Simulation summary

compound; functional; remark; n-type Schottky barrier [eV]; p-type Schottky barrier [eV]
hexagonal Nb₂AlC(0001)/tetragonal AlInP₂(112) [zincblende (110)] stack; r2SCAN+rVV10 with HSE06 band edges; this method failed a lab check: a barrier's change between two metals on one substrate; 0.624; 1.56
rhombohedral Sb(0001)/tetragonal Si₃Ge(110) [diamond structure (100)] stack; r2SCAN+rVV10 with HSE06 band edges; this method failed a lab check: a barrier's change between two metals on one substrate; 0.0942; 0.731
LaSi on ZnTe(001); r2SCAN with HSE06 band edges; "this method failed a lab check: a barrier's change between two contacts on one III–V crystal; this method failed a lab check: a barrier's change between two nitrides or other such compounds on Si or Ge"; 0.916; 1.04
fcc Ag(111)/wolframite InNbO₄(010) stack; r2SCAN+rVV10 with HSE06 band edges; this method failed a lab check: a barrier's change between two metals on one substrate; 1.61; 3.26